First-principles data

surface-fluorinated monoclinic HfO<sub>2</sub>(-111) (F areal density 18.3 nm⁻²), one impact of a neutral 25 eV Kr atom, incident along the normal, on a line that passes 1.14 Å from F 1.0 Å above the top and 1.30 Å from Hf 0.5 Å below the top, slab at 0 K, depths below the host's highest atom, negative above it by r2SCAN molecular dynamics (remark: one trajectory, not a mean) → distance from the projectile to the nearest atom at 55.2 fs 2.05 Å, distance from the projectile to the nearest atom at 74.2 fs 2.42 Å, distance from the projectile to the nearest atom at 134.2 fs 2.64 Å, distance from the projectile to the nearest atom at 181.8 fs 2.85 Å, distance from the projectile to the nearest atom at 205.8 fs 2.80 Å, distance from the projectile to the nearest atom at 253.8 fs 3.68 Å
adsorbate-free buckled-dimer Si(100)-p(2×2) surface, one impact of a neutral 25 eV Ar atom, incident at 55° from the normal, on a line that passes 0.80 Å from Si at the top and 1.31 Å from Si 1.4 Å below the top, slab at 0 K, depths below the host's highest atom, negative above it by r2SCAN molecular dynamics (remark: one trajectory, not a mean) → distance from the projectile to the nearest atom at 43.6 fs 2.74 Å, distance from the projectile to the nearest atom at 72.8 fs 2.42 Å, distance from the projectile to the nearest atom at 102.1 fs 3.20 Å, distance from the projectile to the nearest atom at 131 fs 2.98 Å, distance from the projectile to the nearest atom at 160.1 fs 3.90 Å
reconstructed β-Si<sub>3</sub>N<sub>4</sub>(0001) surface, free of adsorbates, one impact of a neutral 25 eV N atom, incident along the normal, aimed at a point 0.1 Å from the highest Si atom, on a line that passes 0.10 Å from Si 0.6 Å below the top and 1.66 Å from N at the top, slab at 0 K, depths below the host's highest atom, negative above it by r2SCAN molecular dynamics (remark: one trajectory, not a mean) → distance from the projectile to the nearest atom at 0.5 fs 3.31 Å, distance from the projectile to the nearest atom at 3.9 fs 2.78 Å, distance from the projectile to the nearest atom at 7.3 fs 2.21 Å, distance from the projectile to the nearest atom at 10.7 fs 1.59 Å, distance from the projectile to the nearest atom at 14.2 fs 1.12 Å, distance from the projectile to the nearest atom at 17.6 fs 1.46 Å